Computed values

crystal  space group  method  remark  highest optical phonon frequency at Γ [cm^-1]
Co2Sc3Si4  #12  MACE-MPA-0 (machine-learned potential)  without LO-TO splitting  414
GaCoMnNb  #216  MACE-MPA-0 (machine-learned potential)  without LO-TO splitting  231
Cu3Ni2Y2  #12  SevenNet-l3i5 (machine-learned potential)  without LO-TO splitting  201
Rh3MnSc2  #65  MACE-MPA-0 (machine-learned potential)  without LO-TO splitting  240